Within DFT-r2SCAN, Cu at the Σ7 (321)[-111] symmetric tilt grain boundary in bcc Mo (substituting on the most open Mo site, one solute atom per 0.93 nm²) (remark: this method missed its lab check) is found to have a solute segregation energy, referenced to a substitutional site in bulk Mo (negative values favour segregation) of -0.09 eV.